DFT (PBEsol) predicts that InAsCrO6 (P312, trigonal) (remark: doubtful: the cell and its end members may not have kept one structure) has an In2CrO6–As2CrO6 mixing energy (P-31m endmembers as reference) of -32.55 meV/atom.